Simulation summary

compound & symmetry & method & largest atomic magnetic moment [Bohr magnetons] & saturation magnetisation μ_0M_s [T] & ferromagnetic stabilization energy relative to the lowest competing magnetic order [meV per magnetic atom] & lab value \\
\hline
F3FeRb & Cmmm, orthorhombic & r2SCAN+U & 3.49 & 0.00 & -37 & F3FeRb (Pm-3m): ordered moment 4.6 μB (for Fe); F3FeRb (phase not stated): saturation moment per atom 0.103 μB (1.46 K, weak spontaneous moment) \\